We ran PBE0-D3(BJ)//ωB97X-D3(BJ) on the gas-phase dissociative electron attachment e⁻ + Hf(OMe)4(SMe2) → Hf(OMe)3(SMe2)⁻ (as loosely held pieces) + OCH3 (remark: not checked against measurements) and found that its thermochemical threshold at 0 K is 4.69 eV.
We ran transition-state theory on RPBE with r2SCAN+rVV10's prefactor on a single Ni atom adsorbed at an A-type, square-microfaceted step of Ag(111) (remark: the same calculation in r2SCAN+rVV10 missed its lab check on barriers; functionals disagree on its spin; the prefactor is assumed, and may be tenfold off) and found that its interlayer mass-transport rate per path, exchange mechanism, downward, at 25 °C is 9.2e+09 s⁻¹, its interlayer mass-transport rate per path, exchange mechanism, downward, at 100 °C is 2.7e+10 s⁻¹ and its interlayer mass-transport rate per path, exchange mechanism, downward, at 250 °C is 9.4e+10 s⁻¹.